Computed values

ordered Rb$_{0.5}$K$_{0.5}$BiO$_2$ [C2, monoclinic] by SevenNet-0 (machine-learned potential) -> G$_{VRH}$ 12.86 GPa, VRH Young's modulus 32.10 GPa, ν$_{VRH}$ 0.248, polycrystalline P-wave velocity 2.575 km/s, S-wave velocity of the polycrystalline material 1.490 km/s, Debye temperature from elastic constants 176.4 K
ordered ZnSn$_{0.5}$Ge$_{0.5}$N$_2$ [I$\bar{4}$, tetragonal], In-for-Zn substitution (site 1 of 2), 1 in 8 by hybrid DFT (HSE06) (remark: doubtful: it includes the strain energy of another functional's geometry) -> ΔE$_{sub}$ 1.76 eV
YAlSi [P$\bar{6}$2m, hexagonal], (10$\bar{1}$0) face, 6.0 Å film by rMS-RPBEl -> work function φ 2.82 eV
Ca$_3$MgO$_4$ [Pmmm, orthorhombic], Li-for-Mg substitution, 1 in 4 by DFT (r2SCAN) -> unit-cell parameter a 3.305 Å, unit-cell parameter b 4.717 Å, cell parameter along the c axis 6.593 Å, mean dopant-site bond length (CN = 6) 2.422 Å, relative change in volume per atom 0.799 %